gaseous SiF2(OtBu), name: (tert-butoxo)difluorosilicon by binary-encounter-Bethe (BEB) theory on Hartree-Fock orbitals with an ωB97M-V threshold (remark: not checked against measurements) => total electron-impact ionization cross section Q_ion(10 eV) 0.0991 Å², total electron-impact ionization cross section Q_ion(12 eV) 0.273 Å², total electron-impact ionization cross section Q_ion(15 eV) 0.885 Å², total electron-impact ionization cross section Q_ion(20 eV) 3.47 Å², total electron-impact ionization cross section Q_ion(30 eV) 8.47 Å², total electron-impact ionization cross section Q_ion(50 eV) 13.3 Å²
amorphous In-Ga-O with In:Ga = 3:1, O atom (bonded to 2 In and 2 Ga; 3.86 Å from the defect) at an O vacancy holding two H (charge 0; as two H on metals; the missing O was bonded to 3 In; nearest metals In at 1.9 Å, In at 2.1 Å, In at 2.1 Å, In at 3.7 Å and In at 3.7 Å) by LAK on r²SCAN geometries (remark: such values missed their lab check; a learned potential made the glass; the sign means little, as η is near 1) => ¹⁷O NMR quadrupolar coupling parameter C_Q -2.80 MHz
bulk InF3 (space group R-3c), etch reaction InF3(s) + 3 C2H6(g) → In(C2H5)3(g) + 3 HF(g) by HSE06-D3(BJ)//r²SCAN+rVV10 (remark: only r2SCAN+rVV10 has a lab check's verdict) => overall reaction energy, normalised to the number of atoms removed 5.86 eV
non-polar orthorhombic (Pbcn) HfO2 with Al on 6.25% of the cation sites and compensating vacancies on 1.56% of the O sites, with the dopants filling adjacent cation planes in turn, normal to the polar phase's b axis, Hf30Al2O63 periodic cell, no epitaxial constraint, relaxed lattice by DFT (PBEsol) (remark: not checked against measurements) => smallest of the three pseudocubic lattice parameters 4.898 Å, intermediate pseudocubic lattice parameter 5.166 Å, longest edge of the pseudocubic cell 5.656 Å
amorphous MoO3 with 4.1 OH per nm² (a model of molybdenum's native oxide), reaction HfCp2Cl2 → Hf(C5H5)2Cl* + Cl* (HfCp2Cl2 = dichlorobis(cyclopentadienyl)hafnium), 1.46 nm² cell, gas at 10 Pa by transition-state theory on optB88-vdW//r²SCAN+rVV10 (remark: r2SCAN+rVV10 missed its lab check on sticking probabilities; a higher saddle may lie on the way; no saddle was found; one patch of a glass that a learned potential made; the product can fall back, so it assumes a further step that takes 1 s; with estimated vibrations) => log10 of the net turnover frequency in s⁻¹ at 150 °C, neglecting competing reactions 1.8, log10 of the net turnover frequency in s⁻¹ at 250 °C, neglecting competing reactions -1.3, log10 of the net turnover frequency in s⁻¹ at 350 °C, neglecting competing reactions -3.4, log10 of the net turnover frequency in s⁻¹ at 450 °C, neglecting competing reactions -4.9
Ni-doped, O-deficient tetragonal HfO2 (P42/nmc) with Ni on 3.12% of cation sites and compensating vacancies on 1.56% of O sites, zero pressure, one Hf31NiO63 SQS by HSE06 on r²SCAN+rVV10 geometries (remark: the same calculation in r2SCAN+rVV10 missed its lab check; the tetragonal cell is distorted, and is tetragonal only on average) => relative energy (polar Pca2_1 phase = 0) 56.5 meV per formula unit
amorphous Si3N4 bearing 4.3 fluorine atoms and 4.3 NH groups per square nanometer, MoCl5 adsorbed, 1.16 nm² surface unit cell by transition-state theory on HSE06-D3(BJ)//r²SCAN+rVV10 (remark: not checked against measurements; one patch of a glass that a learned potential made; the slab has a lower form) => Arrhenius activation energy for molecular desorption (250 °C) 1.05 eV, decadic logarithm of the molecular desorption rate constant in s⁻¹ at 150 °C 5.1, decadic logarithm of the molecular desorption rate constant in s⁻¹ at 250 °C 7.5, decadic logarithm of the molecular desorption rate constant in s⁻¹ at 350 °C 9.1, decadic logarithm of the molecular desorption rate constant in s⁻¹ at 450 °C 10.3
phosphosilicate glass (PSG) with P:Si = 1:8 (Si32P4O74 model), reaction P=O + NH3 → P(NH2)-OH of one molecule with one P=O bond, attack on P at one representative 1.46 Å double bond whose O is attached to 1 P, with P–O distances of 1.46, 1.55, 1.57 and 1.57 Å around the attacked atom by r²SCAN on r²SCAN+rVV10 geometries (remark: barely checked against measurements; the glass is a bond-switching model; other bonds change too; probably about 0.2 eV too low, to judge by coupled cluster on molecules; includes the molecule's move from another atom, where it may react more easily) => barrier height from the molecule's lowest-energy configuration adjacent to the bond 2.05 eV
the gas-phase dissociative ionization e⁻ + GeCl3(OPh) → GeCl2(OPh) + Cl⁺ + 2 e⁻ by ωB97M-V//ωB97X-D3(BJ) (remark: not checked against measurements) => thermochemical onset at 0 K 16.84 eV
gas-phase dissociative ionization e⁻ + MoO2Cl(NEtMe) → MoO2(NEtMe)⁺ + Cl + 2 e⁻ by ωB97M-V//ωB97X-D3(BJ) (remark: not checked against measurements) => thermochemical onset at 0 K 12.28 eV
gaseous GaMe2(CH2tBu), name: dimethyl(neopentyl)gallium by ωB97X-D3(BJ) => distance from the gallium centre to a ligand carbon atom 1.977 Å, narrowest C–Ga–C angle 117 °, widest C–Ga–C angle 126 °
water attack on cluster-modeled GaSb (GaCl2(H2O)-SbH2) with Ga-Sb bond rupture in aqueous solution, microsolvated by 3 additional waters, hydrolysis in pure water by r²SCAN-D4/SMD//B3LYP-D4 (remark: this method missed its lab check; includes the metal's uptake of water; the metal may hold too few waters) => Gibbs free energy of the reactant complex relative to the separated reactants at 25 °C -10.0 kJ mol⁻¹, Gibbs free energy of the first transition state (H transfer) relative to the separated reactants at 25 °C 76.1 kJ mol⁻¹, G(intermediate) − G(separated reactants) at 25 °C (bond intact, no new metal-bound group other than water) 57.8 kJ mol⁻¹, G_rel(TS2) at 25 °C (Ga–Sb bond rupture, isolated reactants = 0) 62.2 kJ mol⁻¹, free energy of the product complex with respect to the isolated reactants at 25 °C 6.3 kJ mol⁻¹